{"compound": "Ti3AlN", "space_group": "Pm-3m", "system": "+2% uniaxial strain along [110]", "method": "GGA-PBEsol", "axial stress under uniaxial loading (tensile positive) [GPa]": 1.932}
{"compound": "Ge5Si3", "space_group": "Cm", "system": "+4.5% uniaxial strain along [100], other dimensions held", "method": "GGA-PBEsol", "axial stress under uniaxial loading (tensile positive) [GPa]": 6.660}
{"compound": "TiNiSi-type MnNiGe", "system": "under uniaxial strain of +3.6% in the [010] direction, other dimensions fixed", "method": "GGA-PBE", "remark": "doubtful", "axial stress under uniaxial loading (tensile positive) [GPa]": 6.678}
{"compound": "O5 Sb1 Ta1", "space_group": "Pm", "system": "uniaxial strain ∥ [010]: +1.2%", "method": "GGA-PBEsol", "axial stress under uniaxial loading (tensile positive) [GPa]": 6.484}